## cubic Al4AsSb3 (space group P-43m), interstitial Si, chemically ordered alloy, elemental reservoirs (Δμi = 0 for all species)
hybrid DFT (HSE06) results
remark: a lower state may be missing; not checked against measurements
formation energy with Fermi level in mid gap: 2.66 eV
most stable charge with Fermi level in mid gap: 2 e
formation energy with Fermi level at valence band top (charge +2): 1.24 eV
formation energy with Fermi level at valence band top (charge 0): 3.26 eV
formation energy with Fermi level at valence band top (charge -2): 6.03 eV